{"formula": "CsRb2YI6", "sg": "R3", "case": "neutral Cs-on-Rb antisite (site 2 of 2), 30-atom cell, from the pure elements", "xc": "TPSS", "remark": "doubtful: it includes the strain energy of another functional's geometry", "defect formation enthalpy ΔHf [eV]": -0.1}
{"formula": "wurtzite beryllia", "sg": "#186", "case": "In_Be center, sublattice concentration 1/18", "xc": "TM", "remark": "doubtful: the moment doesn't fit the electron count, so bands are partly filled on this k-mesh", "total magnetic moment per cell [μ_B]": 0.781, "maximum atom-resolved spin moment [μ_B]": 0.223}